Q: What does GGA-PBEsol give for ReRh2 (Cmcm) (at 2.5 GPa)?
A: The frequency of the lowest Γ-point optical mode (negative values denote imaginary frequencies) is 105.8 cm⁻¹.

Task: estimate the HSE06 result for tetragonal CaGePt2Ti (I-4m2).
Answer: frequency of the lowest Γ-point optical mode (negative values denote imaginary frequencies) 89.49 cm⁻¹